At the SevenNet-l3i5 (machine-learned potential) level, Al4 La1 Sc1 in Pmma, no. 51 shows a formation energy of -0.5 eV/atom.

At the SevenNet-0 (machine-learned potential) level, Ir2 O12 Sb5 in C2/m, no. 12 shows a formation energy of -1.1 eV/atom.

At the PBEsol level, Mo1 Ti3 in Cmcm, no. 63 shows a formation energy of 0.0 eV/atom.

At the HSE06 level, ScZr2NbC4 in P-1 (remark: doubtful: it includes the strain energy of another functional's geometry) shows a formation energy of -0.9 eV/atom.

At the PET-OMat-S (machine-learned potential) level, Hf6 P3 S2 Se4 in C2/m, no. 12 (remark: doubtful: it includes the strain energy of another functional's geometry) shows a formation energy of -1.4 eV/atom.

At the OFR2 level, La2Pd2Cd in P4/mbm (remark: doubtful: it includes the strain energy of another functional's geometry) shows a formation energy of -0.8 eV/atom.

At the TPSS level, Sr2FeMoO6 in P4/mmm (remark: doubtful: it includes the strain energy of another functional's geometry) shows a formation energy of -2.3 eV/atom.

At the SevenNet-l3i5 (machine-learned potential) level, Cu8 Ir1 in I4/mmm, no. 139 shows a formation energy of 0.1 eV/atom.

According to PBEsol, Ag4 Cu1 Ni1 Sn2 in Pm, no. 6 has a formation energy of 0.0 eV/atom.

According to OFR2, Ag1 Mg1 Sc2 in Cmcm, no. 63 (remark: doubtful: it includes the strain energy of another functional's geometry) has a formation energy of -0.2 eV/atom.

At the r2SCAN level, HgZn4SSe4 in R3m shows a formation energy of -0.7 eV/atom.

According to r2SCAN+D3(BJ), C26H10N4Te4 in P-1, no. 2 has a formation energy of 0.2 eV/atom.